Simulation summary

compound & symmetry & case & functional & lowest optical phonon at the zone centre (negative if imaginary) [cm⁻¹] \\
\hline
NaAs$_3$ & R$\bar{3}$m & - & LDA & -95.31 \\
SrGaSnH & P3m1 & +0.8% (0001) biaxial strain & MACE-MPA-0 (machine-learned potential) & 97.30 \\